Computed values

[optB88-vdW] aluminum gallium phosphide (Al₅GaP₆) (space group #157), on the lattice of Al5GaAs6: calculated smallest direct gap = 1.743 eV
[PBE] ordered PbS₀.₄Se₀.₆ (space group #166), +1% uniaxial strain along [11-20] (remark: doubtful): hole mass (harmonic mean over directions) = 0.140 m_e